Computed values

HLE16 gives NaLi2BiO4 [Fmmm] an absorption edge at α = 10 μm⁻¹ of 1.730 eV, a power reflection coefficient at 589 nm of 18.84 %, a refractive index n (λ = 589 nm) of 2.354, an Im(ñ) at 589 nm of 0.593, a refractive index n (λ = 193 nm) of 1.352 and an Im(ñ) at 193 nm of 0.522. HISS predicts that a neutral vacant Co site (VCo) in PdF2-type cobalt(II) fluoride (simulation box of 24 atoms) (remark: not the ground state) has a total spin moment per cell of 23 μB and a largest local magnetic moment (spin contribution) of 3.381 μB. DFT-r2SCAN gives the (110) VFe2Pt3 surface [P4/mmm] (thickness t = 7.6 Å) (remark: doubtful) a surface energy σ of 2.42 J m-2. DFT-HSE06 gives the (110) surface of Sc4PtIn3 [P4/mmm] (11.4 Å film) a calculated E_g of 0.00 eV. BEEF-vdW gives neutral Pd on the Pt site (PdPt) (site 4 of 4) in Pt9Pd2Sb [P4/mmm] (simulation box of 24 atoms) a density of electronic states g(E) within roughly 0.4 eV on either side of the Fermi level of 1.195 states/eV per atom. DFT-HSE06 gives the (100) Y3Sc2InN6 surface [C2/m] (thickness t = 15.0 Å) an electron affinity of 2.31 eV. DFT-r2SCAN gives the (100) Pt7Ga2Sn surface [I4/mmm] (thickness t = 6.1 Å) a work function Φ of 5.03 eV. DFT-HSE06 predicts that SiSb2Te4 [R-3m] (remark: doubtful: it includes the strain energy of another functional's geometry) has a heat of formation of -0.01 eV/atom. r²SCAN+D3(BJ) predicts that a neutral vacant Sn site (VSn) (site 2 of 2) in Cd3ZnSn2O8 [Pm] (simulation box of 28 atoms) has a calculated largest eigenvalue gap in the neighborhood of the Fermi level of 0.453 eV and a calculated ε(lowest unoccupied) − ε(highest occupied) of 0.000 eV. r²SCAN+SOC gives the (100) Ga5NAs4 surface [Imm2] (thickness t = 7.7 Å) a VBM depth below vacuum of 5.45 eV. DFT-r2SCAN predicts that Bi incorporated on the Mo sublattice (BiMo) in ε-molybdenum trioxide (25% Bi doping) (remark: doubtful: differences from other cells or methods may come from unequal k-meshes, smearings or other settings) has a largest local magnetic moment (spin contribution) of 0.559 μB. DFT-HSE06 predicts that the (100) surface of Hf2Ga2Al [Fdd2] (7.0 Å film) has a work function Φ of 4.00 eV.